At the LAK on r2SCAN geometries level, an O atom (bonded to 2 Ga and 2 Zn; 2.92 Å from the defect) at interstitial H (charge +1; as a hydroxyl; nearest metals Ga at 2.3 Å, Zn at 2.5 Å, Ga at 2.5 Å, Ga at 2.5 Å and Zn at 2.8 Å) in amorphous mixed oxide of indium, gallium and zinc in the atomic proportions 1:4:1 (remark: such values missed their lab check; a learned potential made the glass) shows a ¹⁷O quadrupolar coupling constant C_Q of -2.77 MHz.
At the RPBE on rescaled r2SCAN geometries level, an additional F atom in a-Ta₄N₅ (single cell, lowest-energy site, Ta neighbors at 2.08, 2.27 and 2.30 Å, no ZPE) (remark: not checked against measurements; a most stable site has a host atom moved to another place, and a lower one may have been missed; a learned potential made the glass) shows a solution energy per atom at the most stable site relative to F₂ gas of -3.43 eV.
According to r2SCAN ΔSCF on r2SCAN+rVV10 geometries, a surface Si atom (bonded to 4 Ni and Si, and to S of the adsorbate; level with the adsorbate-free surface's top heavy atom) beside intact adsorbed thiophene on clean NiSi(010) surface (indexed in Pnma with b as the shortest axis) (surface coverage 0.89 nm⁻²) (remark: its lab check passed, but had no case like this; the thin slab distorts; the surface is metastable, as it has a lower form) has a Si 2p3/2 core-level binding energy relative to E_F (calibrated against one experimental peak) of 99.59 eV, a XPS chemical shift of Si 2p3/2 from the substrate component of 0.03 eV, an initial-state Si 2p3/2 chemical shift referenced to the substrate signal of 0.07 eV and a ΔBE_final(Si 2p3/2) vs. substrate peak of -0.04 eV.
According to r2SCAN+rVV10, monoclinic (P21/c) ZrO2 with Ga on 3.12% of the cation sites and Ta on 3.12% of the cation sites (stress-free, one quasi-random Zr30GaTaO64 cell) (remark: not checked against measurements) has an energy difference from the polar Pca2_1 phase, E − E(Pca2_1) of -34.1 meV per formula unit.